Computed values

Q: What does HSE06 give for orthorhombic ordered TiI0.5Cl1.5 (#31)?
A: The max abs(m) in Ti atomic spheres is 1.55 μB.

Task: estimate the r2SCAN result for Sb-121 Moessbauer spectrometry of monoclinic Na3CeSb2S6 (#12).
Answer: Sb isomer shift relative to InSb -9.09 mm/s, electric quadrupole interaction parameter eQV_zz for antimony 0.15 mm/s, main component V_zz of the EFG tensor at Sb -0.35 ×10²¹ V/m² and (V_xx − V_yy)/V_zz at the Sb site 0.34

Task: estimate the r2SCAN result for tetragonal U3Si2C2 (#139).
Answer: spontaneous magnetization 0.14 T and P(E_F) 57 %

Q: What does r2SCAN give for tetragonal Y2RuPtC (#123)?
A: The main component V_zz of the EFG tensor at Y is -13.6 ×10²¹ V/m², the (V_xx − V_yy)/V_zz at the Y site is 0.49, the main component V_zz of the EFG tensor at Ru is -33.0 ×10²¹ V/m², the (V_xx − V_yy)/V_zz at the Ru site is 0.00, the absolute value of the nuclear quadrupole coupling constant of ruthenium is 367 MHz and the position of the highest-frequency peak in the ruthenium NQR spectrum is 110 MHz.

Task: estimate the HSE06 result for monoclinic C5H5CoN2S2 (#14).
Answer: calculated electronic band gap 2.86 eV

Task: estimate the r2SCAN result for tetragonal MgIn5Ga (#123).
Answer: formation enthalpy -0.01 eV atom⁻¹

Task: estimate the r2SCAN result for orthorhombic YPdAl4 (#63).
Answer: single-crystal elastic constant C44 50.3 GPa, single-crystal elastic constant C55 73.3 GPa and single-crystal elastic constant C66 58.7 GPa

Q: What does r2SCAN give for trigonal Gd2YN3 (#164)?
A: The R(450 nm) is 25 %, the R(550 nm) is 26 %, the R(633 nm) is 28 % and the R(650 nm) is 28 %.

Task: estimate the r²SCAN+rVV10 result for Fr2PtSe2 (Immm).
Answer: electron band mass 0.95 mₑ

Q: What does r2SCAN give for hexagonal Hf4SiC2Sb (#187)?
A: The Hf-5d N(E_F) per eV per Hf atom is 0.53, the Si-3p N(E_F) per eV per Si atom is 0.31, the C-2p N(E_F) per eV per C atom is 0.086, the Sb-5s N(E_F) per eV per Sb atom is 0.030 and the Sb-5p N(E_F) per eV per Sb atom is 0.61.

Q: What does r²SCAN+U give for monoclinic NaFe2Mo2O8(OH)·H2O (#8)?
A: The splitting between the top valence band and the next same-spin band is 1.13 eV.

Q: What does r2SCAN give for tetragonal VRuRhGe (#119)?
A: The g(E_F) is 0.56 per eV per atom.

Task: estimate the r2SCAN result for hexagonal AgCuO2 (#194).
Answer: energy above the convex hull 0.0 meV/atom, cohesive energy E_c 3.62 eV atom⁻¹ and ρ 7.22 g/cc

Q: What does r2SCAN give for orthorhombic Y2Ir (#62)?
A: The Y 4d orbital occupancy per atom is 2.0, the Y 4d-band center vs. E_F (occupied states) is -2.05 eV, the Ir 5d orbital occupancy per atom is 8.1 and the Ir 5d-band center vs. E_F (occupied states) is -2.55 eV.

Q: What does r2SCAN give for Ti4Fe2O (Fd-3m)?
A: The ratio of absorption cross-section to particle volume for a small sphere suspended in water at wavelengths of 400 to 700 nm is 11 μm²/μm³ and the ratio of absorption cross-section to particle volume for a small sphere suspended in water at wavelengths of 700 to 1350 nm is 4.1 μm²/μm³.

Q: What does HSE06 give for monoclinic CeFe2Cl8 (#12)?
A: The calculated E_g (direct) is 0.50 eV.